Task: estimate the r2SCAN with HSE06 band edges result for B_Si in Os2Si3 (Pbcn) (8d site (0.18, 0.06, 0.59)).
Answer: trap level Et − Ev (0/−) 0.00 eV and trap depth Ec − Et (0/−) 1.42 eV

Task: estimate the hybrid DFT (HSE06) result for Va_Cl in Be2Te7Cl6 (Pnnm) (Wyckoff site 8h, x = 0.14, y = 0.15, z = 0.15).
Answer: trap level Et − Ev (+/−) 1.00 eV and trap depth Ec − Et (+/−) 0.79 eV

Q: What does r2SCAN with HSE06 band edges give for Ga_Se in CaGa2Se4 (Fddd) (Wyckoff site 32h, x = 0.0, y = 0.09, z = 0.25) (remark: further charges may be stable)?
A: The trap level Et − Ev (−/2−) is 2.18 eV, the trap depth Ec − Et (−/2−) is 0.85 eV, the trap level Et − Ev (2−/3−) is 3.01 eV and the trap depth Ec − Et (2−/3−) is 0.02 eV.

Q: What does hybrid DFT (HSE06) give for As_Se in ScSiSe3 (R-3)?
A: The trap level Et − Ev (+/0) is 0.81 eV, the trap depth Ec − Et (+/0) is 1.22 eV, the trap level Et − Ev (0/−) is 1.12 eV and the trap depth Ec − Et (0/−) is 0.91 eV.

Q: What does r2SCAN with HSE06 band edges give for Va_O in TlCd(NO2)3 (R3) (at (0.11, 0.38, 0.43) on the 9b Wyckoff position)?
A: The trap level Et − Ev (2+/+) is 0.11 eV, the trap depth Ec − Et (2+/+) is 3.75 eV, the trap level Et − Ev (+/0) is 1.68 eV, the trap depth Ec − Et (+/0) is 2.17 eV, the trap level Et − Ev (0/−) is 3.21 eV and the trap depth Ec − Et (0/−) is 0.64 eV.

Task: estimate the r2SCAN with HSE06 band edges result for H_i in AgBi4F13 (I-4).
Answer: trap level Et − Ev (+/−) 3.49 eV and trap depth Ec − Et (+/−) 2.18 eV

Q: What does DD-RSH-CAM give for Ho on Te's site in ZnMoTeO6 (P21212) (remark: further charges may be stable; 4f levels left out)?
A: The trap level Et − Ev (+/−) is 2.00 eV and the trap depth Ec − Et (+/−) is 3.02 eV.

Q: What does hybrid DFT (HSE06) give for Al_Hf in MgHfN2 (I41/amd)?
A: The trap level Et − Ev (0/−) is 0.00 eV and the trap depth Ec − Et (0/−) is 1.78 eV.